Computed values

C1 N1 Ta2 in P$\bar{6}$m2, No. 187, S incorporated on the C sublattice, substitution level 1/8 / PET-OMAD-S (machine-learned potential) / substitution energy -1.22 eV
I3 In1 Sn1 in Cmcm, No. 63, Cl incorporated on the I sublattice (site 2 of 2), substitution level 1/18 / MACE-MPA-0 (machine-learned potential) / substitution energy -0.63 eV
Ba2IrZnO6 in Fm-3m, Cl substituting for O, 1 in 18 / HSE06 (remark: not the ground state; doubtful: it includes the strain energy of another functional's geometry) / substitution energy 1.88 eV
MAX-phase Ti$_{2}$GaC, Ir incorporated on the Ga sublattice, substitution level 1/8 / PBEsol / substitution energy 1.13 eV
Bi1 Sb2 Te3 in P$\bar{3}$m1, No. 164, I incorporated on the Te sublattice (next to 3 Sb), substitution level 1/18 / r2SCAN+rVV10 (remark: doubtful) / substitution energy 0.23 eV
Al4 Sc1 W2 in I4/mmm, No. 139, Zn incorporated on the Al sublattice, substitution level 1/16 / PET-OMat-S (machine-learned potential) / substitution energy 0.43 eV
Y4N3 in Pm-3m, O substituting for N, 1 in 24 / HSE06 (remark: doubtful) / substitution energy -2.55 eV
ordered PdIn$_{0.75}$Al$_{0.25}$ in P4/mmm, No. 123, Mg incorporated on the In sublattice (next to 1 Al, 5 In and 8 Pd), substitution level 1/12 / r2SCAN+SOC (remark: doubtful: it includes the strain energy of another functional's geometry) / substitution energy -0.60 eV
Ba1 O3 Ti1 in P2$_{1}$/m, No. 11, Cs incorporated on the Ba sublattice, substitution level 1/6 / BEEF-vdW (remark: doubtful: it includes the strain energy of another functional's geometry) / substitution energy 4.67 eV
Sc2 Si3 in Fdd2, No. 43, Ta incorporated on the Sc sublattice, substitution level 1/12 / HSE06 / substitution energy 1.05 eV
Ge7 Rh5 in I4mm, No. 107, Pb incorporated on the Ge sublattice (site 1 of 3), substitution level 1/21 / r2SCAN / substitution energy 0.83 eV
wurtzite GaP in P63mc, Ir substituting for Ga, 1 in 18 / HSE06 (remark: doubtful: it includes the strain energy of another functional's geometry) / substitution energy 2.24 eV